DFT results

crystal  symmetry  system  theory  remark  result
InGaS3 (10-10) surface  R32, no. 155  7.4 Å thick film  PBE  doubtful: it includes the strain energy of another functional's geometry  surface formation energy 0.0 J/m2
CoIr3Ga12  Amm2, no. 38  -  revPBE  -  formation energy per atom -0.3 eV atom⁻¹
NiAs-type platinum monobismuthide  -  Sb dopant on a Bi site (Sb_Bi), 1 of 16 replaced  PBEsol  -  average DOS within approximately ±0.4 eV of the Fermi level 0.464 states/eV per atom
LaPdGa3 (100) surface  I-4m2, no. 119  4.2 Å thick film  PBE  -  average DOS within approximately ±0.2 eV of the Fermi level 0.522 states/eV per atom
CdSnSb2  R3m, no. 160  -  PET-OMAD-S (machine-learned potential)  -  average volume per atom 34 Å3/atom
GaAl2As3 (010) surface  Imm2, no. 44  18.1 Å thick film  PBE  doubtful: it includes the strain energy of another functional's geometry  surface formation energy 0.7 J/m2
CeRh2P2 (100) surface  P4/nmm, no. 129  6.2 Å thick film  PBEsol  -  workfunction 4.0 eV
CuPt-ordered Ga0.5Al0.5As (11-20) surface  -  6.0 Å thick film  LDA  doubtful: it includes the strain energy of another functional's geometry  surface formation energy 0.9 J/m2
TaMoS4  P-6m2, no. 187  neutral Ta-on-Mo antisite defect (Ta_Mo), 24-atom cell, chemical potentials of the pure elements  optB86b-vdW  doubtful: it includes the strain energy of another functional's geometry  formation energy -0.5 eV
AuCuSn2  P-6m2, no. 187  Bi dopant on a Sn site (Bi_Sn) (next to 6 Au), 1 of 16 replaced  PBEsol  -  unit-cell edge length a 4.245 Å; c 10.54 Å; average distance from the impurity site to the 6 nearest atoms 2.917 Å; change in average atomic volume 0.895 %
eta-MgZn2  P63/mmc  In substituting for Mg, 1 in 12  PBE  doubtful: it includes the strain energy of another functional's geometry  ΔE_sub 0.7 eV
WSSe  -  2D sheet  revPBE  doubtful  CBM depth below vacuum 4.0 eV